r²SCAN run on YZr3N5 [No. 8] finished: average volume per atom = 14.8 Å^3/atom
r²SCAN+rVV10 run on ZnGaAlTe4 [No. 82] finished: average volume per atom = 30.3 Å^3/atom
r²SCAN+rVV10 run on CdPoO3 [Pna21] finished: bulk modulus K = 87 GPa
r²SCAN+U run on NiMn2O6 [P42/mnm] finished: magnetic moment per atom = 0.00 μB/atom
GGA-PBE run on MgTe [No. 223] finished: magnetic moment per atom = 0.00 μB/atom
r²SCAN+rVV10 run on MgAu2Cl4 [No. 12] finished: D_calc = 5.86 g/cm3, energy relative to competing phases = 55 meV atom⁻¹, E_coh = 3.18 eV atom⁻¹
r²SCAN+U run on LiFeO3 [No. 161] finished: maximum magnetic moment on an individual atom = 2.71 μB, μ_0M_s = 0.80 T, min(E_non-FM) − E_FM = 14 meV per magnetic atom
r²SCAN run on MgPt4Zn3 [No. 123] finished: average volume per atom = 14.4 Å^3/atom
r²SCAN run on Cu3CoGe4O12 [No. 204] finished: D_calc = 6.56 g/cm3, energy relative to competing phases = 154 meV atom⁻¹, E_coh = 4.61 eV atom⁻¹
r²SCAN+rVV10 run on PbCdF6 [No. 148] finished: average volume per atom = 14.8 Å^3/atom
GGA-PBE run on Zr3Hg [Pm-3n] finished: ΔE_f = -0.19 eV atom⁻¹
r²SCAN+D4 run on H3PO [No. 160] finished: average volume per atom = 9.5 Å^3/atom